Calculated properties

Ga₄MgYb(11-20) surface (P-6m2), 6.5 Å film by HSE06 (remark: doubtful: the cells may differ in a second way, such as a distortion that only some of them made, so their differences needn't come from the stated change) → work function Φ 4.07 eV
BCaCo₂P(100) surface (I4mm), 3.6 Å film by r²SCAN → work function Φ 3.35 eV